Simulation summary

compound, symmetry, system, method, net magnetic moment μ [Bohr magnetons per atom]
tetragonal Co2RuSi2, "I4/mmm, no. 139", +2% biaxial strain in the (001) plane, optB88-vdW, 0.13